Calculations on a shorted capacitor of wurtzite Al0.67Sc0.33N (0001) between Mo(110) electrodes (8 cation planes thick, ordered alloy with zigzag chains of the rarer cation, bcc Mo strained to fit the film, abrupt single-domain model, polarized from bottom to top, with one N vacancy in the layer of cation plane 3 from the bottom, one per 83 Å², neutral cell, planes counted from the interface that the polarization points away from) with r2SCAN+rVV10 (remark: not checked against measurements) yield a Bader charge averaged over the cations in cation plane 7 of 2.22 e and a Bader charge averaged over the cations in cation plane 8 of 2.03 e.

With RPBE, we obtain for a lone Sb adatom on stepped Hf(0001) at the B step (triangular microfacet) a step attachment energy at the ascending step edge, relative to the terrace (negative if bound to the step) of -0.605 eV.

With r2SCAN meta-GGA, we obtain for an O atom (bonded to 3 Ga; 2.44 Å from the defect) at interstitial H (charge -1; as a hydroxyl; nearest metals Ga at 2.4 Å, Ga at 2.5 Å, In at 2.6 Å, Ga at 3.0 Å and Ga at 3.1 Å) in amorphous In-Ga oxide (In:Ga = 1:5) (remark: such values missed their lab check; a learned potential made the glass; metals trap two of the electrons, and in HSE06 such forms are almost never as stable as charge +1) a ¹⁷O quadrupolar coupling constant C_Q of 6.27 MHz and an electric-field-gradient (EFG) asymmetry η of 0.31.

With PW6B95-D3(BJ)//ωB97X-D3(BJ), we obtain for the gas-phase reaction of the precursor Ir(hfac)(CO) with the co-reactant CH3OH, giving IrH(CH3O)(hfac)(CO) by oxidative addition (hfac: hexafluoroacetylacetonate) (remark: the same calculation in ωB97M-V missed its lab check on activation energies) an enthalpic barrier at 298 K from infinitely separated reactants along the singlet reaction path of -48.6 kJ mol⁻¹.